Computed values

With HSE06 on r2SCAN+rVV10 geometries, we obtain for AlN with dual cation substitution by Mg (8.33%) and Zr (8.33%) in the layered-hexagonal (h-BN-type) phase, layers held planar (clamped to the wurtzite phase's (0001) plane at -2% biaxial strain, one quasi-random Al40Mg4Zr4N48 cell) (remark: not checked against measurements) a valence band maximum relative to that of the wurtzite film, aligned at the anions of 1.30 eV and a conduction-band edge referenced to that of the wurtzite film, with anion-site alignment of 0.33 eV.
With HSE06 on r2SCAN+rVV10 geometries, we obtain for layered hexagonal (held flat) Al0.75Sc0.25N with Hf on 6.25% of the cation sites and compensating vacancies on 2.08% of the cation sites (clamped to the wurtzite phase's (0001) plane at 0% biaxial strain, one quasi-random Al32Sc12Hf3N48 cell) (remark: not checked against measurements) a valence band maximum relative to that of the wurtzite film, aligned at the anions of 0.68 eV and a conduction-band edge referenced to that of the wurtzite film, with anion-site alignment of -0.29 eV.
With HSE06 on r2SCAN+rVV10 geometries, we obtain for AlN with dual cation substitution by Zn (16.7%) and Si (16.7%) in the layered-hexagonal (h-BN-type) phase, layers held planar (clamped to the wurtzite phase's (0001) plane at -2% biaxial strain, one quasi-random Al32Zn8Si8N48 cell) (remark: not checked against measurements) a valence band maximum relative to that of the wurtzite film, aligned at the anions of 0.17 eV and a conduction-band edge referenced to that of the wurtzite film, with anion-site alignment of -0.31 eV.
With HSE06 on r2SCAN+rVV10 geometries, we obtain for AlN with dual cation substitution by Ca (16.7%) and Ti (16.7%) in the layered-hexagonal (h-BN-type) phase, layers held planar (clamped to the wurtzite phase's (0001) plane at -3% biaxial strain, one quasi-random Al32Ca8Ti8N48 cell) (remark: not checked against measurements) a valence band maximum relative to that of the wurtzite film, aligned at the anions of 0.08 eV and a conduction-band edge referenced to that of the wurtzite film, with anion-site alignment of -0.40 eV.